* cubic RuSi [Pm-3m], Zn impurity, chemical potentials bounded by the elemental phases or spontaneous vacancy formation, competing compounds not considered: optB86b-vdW on r²SCAN geometries (remark: the same calculation in r2SCAN missed its lab check; this route is in doubt) activation energy for Ru-vacancy-mediated diffusion at equilibrium under Ru-rich conditions, referenced to the most stable site 7.59 eV, equilibrium activation energy Q for diffusion via Ru vacancies in the Si-rich limit, measured from its lowest-energy site 5.78 eV
* tetragonal Ru2Al3 [I4/mmm], Zn impurity, chemical potentials bounded by the elemental phases or spontaneous vacancy formation, competing compounds not considered: DFT (r2SCAN) (remark: this method missed its lab check; this route is in doubt) activation energy for Ru-vacancy-mediated diffusion at equilibrium under Ru-rich conditions, referenced to the most stable site 7.21 eV, equilibrium activation energy Q for diffusion via Al vacancies in the Ru-rich limit, measured from its lowest-energy site 2.92 eV, equilibrium activation energy Q for diffusion via Ru vacancies in the Al-rich limit, measured from its lowest-energy site 3.69 eV, activation energy for Al-vacancy-mediated diffusion at equilibrium under Al-rich conditions, referenced to the most stable site 5.77 eV